First-principles data

With DFT (PBEsol), we obtain for monoclinic PdNb₂O₆ in C2/m a formation energy from the elements of -2.08 eV atom⁻¹.

Calculations on VTaSiC3 in P3m1 with PET-MAD-S 1.6 (machine-learned potential) yield a formation energy from the elements of -0.06 eV atom⁻¹.

With PET-MAD-S 1.6 (machine-learned potential), we obtain for Ti3Ru2Ir in I4/mmm (I4/mmm order with 56% unlike pairs) a formation energy from the elements of -0.90 eV atom⁻¹.

Calculations on AlGa in Cmcm with SG4 yield a formation energy from the elements of 0.12 eV atom⁻¹.

Calculations on Cr6AgSe8 in R-3 with rMS-RPBEl yield a formation energy from the elements of -0.24 eV atom⁻¹.

Calculations on tetragonal AgAlTiO₄ in I4̄ with DFT (PBEsol) yield a formation energy from the elements of -2.34 eV atom⁻¹.

Calculations on orthorhombic Hf₂GaSi₂ in Immm with PET-OMat-S (machine-learned potential) yield a formation energy from the elements of -0.57 eV atom⁻¹.

With DFT (PBEsol), we obtain for tetragonal Sc₅Bi₄Se in I4/mmm a formation energy from the elements of -0.90 eV atom⁻¹.

With vdW-DF-C09, we obtain for hexagonal CaHgGe in P6₃/mmc (remark: doubtful: it includes the strain energy of another functional's geometry) a formation energy from the elements of -0.65 eV atom⁻¹.

Calculations on trigonal TaNbAs₂ in P3m1 with DFT (r2SCAN) yield a formation energy from the elements of 0.17 eV atom⁻¹.

With MACE-MPA-0 (machine-learned potential), we obtain for orthorhombic V₅Re₆Si in Cmmm a formation energy from the elements of -0.33 eV atom⁻¹.

Calculations on monoclinic Ti₂NbMoSe₈ in Cm with r²SCAN+rVV10 yield a formation energy from the elements of -0.98 eV atom⁻¹.

Calculations on KSnS2 in R-3m with DFT (PBEsol) yield a formation energy from the elements of -0.75 eV atom⁻¹.

With DFT (r2SCAN), we obtain for Mo3NbSe8 in P-6m2 (remark: doubtful: it includes the strain energy of another functional's geometry) a formation energy from the elements of -0.79 eV atom⁻¹.

Calculations on RhNi6Au in P4/mmm with DFT (r2SCAN) (remark: doubtful: it includes the strain energy of another functional's geometry) yield a formation energy from the elements of 0.05 eV atom⁻¹.

With DFT (LDA), we obtain for monoclinic TiGeO₄ in P2₁/c (remark: doubtful: it includes the strain energy of another functional's geometry) a formation energy from the elements of -2.67 eV atom⁻¹.

With MS0, we obtain for orthorhombic Na₄Al₃Ge in Pmm2 (remark: doubtful: it includes the strain energy of another functional's geometry) a formation energy from the elements of 0.07 eV atom⁻¹.

With DFT (r2SCAN), we obtain for rhombohedral In₄N₃P in R3m a formation energy from the elements of -0.05 eV atom⁻¹.

With r²SCAN+rVV10, we obtain for rhombohedral Ge₂SeTe in R3m (R3m order with 55% unlike pairs) a formation energy from the elements of -0.06 eV atom⁻¹.

With AM05, we obtain for BaZrTi2O7 in C2 (remark: doubtful: it includes the strain energy of another functional's geometry) a formation energy from the elements of -3.23 eV atom⁻¹.

With TM, we obtain for monoclinic Pb₃Hg₂ZnTe₆ in Cm (remark: doubtful: it includes the strain energy of another functional's geometry) a formation energy from the elements of -0.16 eV atom⁻¹.

Calculations on orthorhombic Co₃Ga₂B₂ in Cmmm with DFT (PBEsol) yield a formation energy from the elements of -0.27 eV atom⁻¹.

With DFT (PBEsol), we obtain for NaYSSe in R3m a formation energy from the elements of -1.80 eV atom⁻¹.

With DFT (r2SCAN), we obtain for hexagonal PtNi₇ in P6̄m2 a formation energy from the elements of 0.01 eV atom⁻¹.

Calculations on cubic Mn₇Ni in Im3̄m with RPA@PBEsol (remark: doubtful: it includes the strain energy of another functional's geometry) yield a formation energy from the elements of 0.17 eV atom⁻¹.

With DFT (r2SCAN), we obtain for Cr5Ni in Cmmm (remark: doubtful: it includes the strain energy of another functional's geometry) a formation energy from the elements of 0.15 eV atom⁻¹.

With revTPSS, we obtain for CaBiAsO6 in P312 a formation energy from the elements of -1.55 eV atom⁻¹.

Calculations on tetragonal K₄Sn₄As₂BiSb in I4mm with PET-MAD-S 1.6 (machine-learned potential) yield a formation energy from the elements of -0.29 eV atom⁻¹.

With DFT (PBEsol), we obtain for Co6PtNi5 in Immm a formation energy from the elements of -0.01 eV atom⁻¹.

Calculations on PtZn8 in I4/mmm with PET-OMAD-S (machine-learned potential) yield a formation energy from the elements of -0.17 eV atom⁻¹.

Calculations on Na2CdSTe in P3m1 with DFT (LDA) (remark: doubtful: it includes the strain energy of another functional's geometry) yield a formation energy from the elements of -0.85 eV atom⁻¹.

Calculations on tetragonal Sc₅Sb₄Se in I4/m with DFT (r2SCAN) yield a formation energy from the elements of -1.27 eV atom⁻¹.